Computed values

Task: estimate the HSE06 on r2SCAN geometries result for an O atom (bonded to 3 In and 1 Ga at 1.89 to 2.33 Å) in amorphous In-Ga-Zn-O (In:Ga:Zn = 10:1:1) (defect-free, melt-quenched sample 1) (remark: such values missed their lab check; a learned potential made the glass).
Answer: quadrupole coupling C_Q of ¹⁷O -2.41 MHz

Q: What does DFT (r2SCAN) give for an O atom (bonded to 2 In and 1 Ga; 2.86 Å from the defect) at an O vacancy holding one H (charge +1; as H on metal; the missing O was bonded to 3 In and 1 Zn; nearest metals Zn at 2.0 Å, In at 2.2 Å, In at 2.5 Å, In at 2.5 Å and In at 3.6 Å) in amorphous In-Ga-Zn-O (In:Ga:Zn = 3:1:2) (remark: not checked against measurements; a learned potential made the glass; without the cell's charged background, about 0.2 eV higher per unit of positive charge; with the core hole its sign may differ)?
A: The initial-state O 1s binding-energy shift (relative to its element's mean in the defect-free film) is -0.31 eV and the initial-state O 1s binding-energy shift (relative to the same atom without the defect) is 0.30 eV.

Task: estimate the r2SCAN-D4/SMD//B3LYP-D4 result for Si-Sn bond breaking by HF2⁻(aq) in SiGeSn modeled as a SiH2(OH)-SnH3 cluster (direct reaction in 1 M etchant without forming an adduct, 3 extra explicit solvent waters) (remark: this method missed its lab check).
Answer: Gibbs energy barrier at 25 °C (largest rise from the reactants or any minimum reached first) 46.6 kJ/mol and log10 of the Eyring rate per bond in s⁻¹ (25 °C, 1 mol/L of etchant) 4.6

Task: estimate the RPBE//r2SCAN+rVV10 result for the reaction Ga(OCH3)2* + F* + CH3OH(g) → Ga(OCH3)3* + HF(g) at a top Ga atom (originally bonded to 5 F) on five-coordinate site of GaF3(01-12) (2.01 nm² supercell) (remark: not checked against measurements; a state may be metastable).
Answer: reaction energy of the ligand's uptake 1.07 eV

Task: estimate the PBEsol on rescaled r2SCAN geometries result for a free-standing 0.49 nm thick (100) film of PtAl (space group P213) (4 atomic layers, both faces Al/Pt-terminated and cut 0.92 Å above the next Al/Pt layer) (remark: this method missed its lab check on elements' work functions).
Answer: work function 4.81 eV

Q: What does PBEsol on HSE06 geometries give for the complex formed by a N-for-O substitution and a Zn vacancy defect in ZnO (charge 0, spin 1/2, about C1 symmetry, nucleus: Zn with 3 O at 1.96 to 2.02 Å and 1 N at 1.99 Å, 1.99 Å from the atom with the most spin) (remark: this charge is never the stable one)?
A: The net spin on the atom (in its Voronoi cell) is 0.016 electrons.

Task: estimate the DFT-LDA result for anatase TiO2 co-doped with 1 W on Ti and 2 N on O sites per 8 formula units (minimum-energy configuration among those tried, stress σ = 0, SG Cm, ideal anatase axes a ≤ b) (remark: the same calculation in PBEsol on the r2SCAN+rVV10 structure missed its lab check).
Answer: optical permittivity along a 7.11, optical permittivity along b 7.76 and optical permittivity along c 6.69

Q: What does optB88-vdW//r2SCAN+rVV10 give for the reaction [C4H10O3P]* + Mo(CO)6 → [C4H10O3P]Mo(CO)5* + CO at a full inhibitor layer of butylphosphonic acid (bound by BuPO3H2 + OH* → PC4H10O3* + H2O; 3.4 per nm²) on a-SiO2 slab with 4.1 surface OH per nm² (surface cell area 1.45 nm²) (remark: not checked against measurements; one patch of a glass that a learned potential made; the slab has a lower form)?
A: The reaction energy (from the separated reactants to the adsorbed products) is 0.29 eV.